At the HSE06 hybrid DFT level, the (110) facet of GaCuHfSc (space group F4̄3m) (film 4.6 angstroms in thickness) shows a net magnetization of 0.3 μB/atom.
At the r2SCAN meta-GGA level, the (100) surface of MnAg3S4 (space group I-42m) (5.6 Å film) shows a net magnetization of 0.2 μB/atom.
At the HISS level, Cr₂Tl₄F₂I₃Cl₃ (space group C2) shows a net magnetization of 0.6 μB/atom.
According to PBEsol+SOC, the (100) surface of EuZn2Sn2 (space group P4/nmm) (4.5 Å film) has a net magnetization of 1.4 μB/atom.
According to r2SCAN meta-GGA, the (100) facet of Fe₁₀Si (space group C2/m) (film 9.9 angstroms in thickness) has a net magnetization of 2.5 μB/atom.
At the DFT (PBEsol) level, the (101̄0) facet of ZnCo₃ (space group R3̄m) (film 5.1 angstroms in thickness) shows a net magnetization of 1.2 μB/atom.
At the r2SCAN meta-GGA level, a (110)-oriented slab of GaCuIrV (with a thickness of about 10 Å) shows a net magnetization of 0.2 μB/atom.
At the DFT (PBEsol) level, ReLiNaI₆ (space group P312) (remark: not the ground state) shows a net magnetization of 0.3 μB/atom.